Boltzmann equation in r2SCAN predicts that tetragonal Cd₃BeS₄ [I-42m] has a wave-like tunneling fraction of the lattice thermal conductivity at room temperature from the Boltzmann transport equation with r2SCAN of 1.41 %, a κ_L anisotropy (max/min) at room temperature from the r²SCAN phonon BTE of 1.14, a r2SCAN BTE phonon thermal conductivity κ_ph in the direction of poorest heat conduction at room temperature of 5.89 W/(m·K), an average relative linewidth ⟨Γ/ω⟩ at room temperature from the r2SCAN phonon Boltzmann equation of 1.29 % and a κ_l,avg at room temperature (r²SCAN) of 6.44 W/(m·K).